Computed values

Formula, System, Method, Remark, Ground-state IAO charge of Al [e]
heterostructure of Al2O3 on 4H-SiC with (0001) substrate orientation, Al atom (bonded to 4 O at 1.80 to 1.98 Å and 1 Al at 2.71 Å; 1.5 Å from the defect's centre; 1.5 Å into the amorphous Al2O3 from the interface at the C face (000-1) of 4H-SiC) at an O vacancy (charge 0; 2.1 Å into the amorphous Al2O3 from the interface at the C face (000-1) of 4H-SiC) in a stack, HSE06, one small model of the interface, 0.81